First-principles data

formula, space group, theory, remark, calculated band gap [eV], lab value
CeLa2S6Tl3, No. 12, r2SCAN+rVV10, -, 0.95, -
S2Sc3, No. 167, HSE06 hybrid DFT, -, 0.00, -
CaCuS2ScTe, No. 63, HSE06 hybrid DFT, -, 0.84, -
NbPt2Ti, No. 123, r2SCAN meta-GGA, -, 0.00, -
Al3Ca6N18Si8, No. 1, HSE06 hybrid DFT, -, 1.54, -
BrCe3S8Si2, No. 15, HSE06 hybrid DFT, -, 3.69, band gap 2.82 eV (monoclinic)
bismuth scandate, No. 148, HSE06 hybrid DFT, -, 3.42, -
BiDyO6Sr2, No. 148, r2SCAN meta-GGA, 4f levels left out, 2.89, -
CsEuS3Zn, No. 63, HSE06 hybrid DFT, -, 1.05, -
LiSmP4O12, C2/c, HSE06 hybrid DFT, 4f levels left out, 8.12, -
AgAsBr4, No. 15, HSE06 hybrid DFT, -, 2.73, -
At6Fr2KY, No. 225, r2SCAN+rVV10, -, 3.20, -
Cl6PaRb2, No. 164, HSE06 hybrid DFT, -, 3.38, -
AgCr5S8, No. 11, r2SCAN meta-GGA, -, 0.70, -
Ga2MoO4(SeO3)2, Pnma, HSE06 hybrid DFT, -, 4.95, -
GePtSn2Sr, No. 107, HSE06 hybrid DFT, -, 0.00, -
Ba6ZrS8, Fm-3m, HSE06 hybrid DFT, -, 3.16, -
ordered Hg0.8Cd0.2S, No. 156, HSE06 hybrid DFT, -, 0.66, -
Eu2Mo4O15, P-1, HSE06 hybrid DFT, -, 2.87, -
K3Pr2SmSe6, C2/m, HSE06 hybrid DFT, 4f levels left out, 2.63, -
SrCo2In5, Immm, r2SCAN meta-GGA, -, 0.00, -
NbS4W, No. 6, r2SCAN+rVV10, -, 0.00, -
C16H14ClNO4, P-1, HSE06 hybrid DFT, -, 2.87, -
Hf3ZrAs2P2, P3m1, r2SCAN meta-GGA, -, 0.00, -
Pt3Sn4U3, No. 220, HSE06 hybrid DFT, -, 0.00, -
Br5K2MgRb, No. 71, HSE06 hybrid DFT, -, 5.01, -
As4HfMgSc2, No. 10, HSE06 hybrid DFT, -, 0.00, -
Pr2MgNi2, P4/mbm, r2SCAN meta-GGA, 4f levels left out, 0.00, -
C11H14N2O6S, No. 4, HSE06 hybrid DFT, -, 4.74, -
Sc2(SeO3)3, P63/m, GW (G0W0@r2SCAN), -, 7.06, -
AuCl8Fe2Rb, No. 2, HSE06 hybrid DFT, -, 2.69, -
As3Ge2Mg2P, No. 5, HSE06 hybrid DFT, -, 1.78, -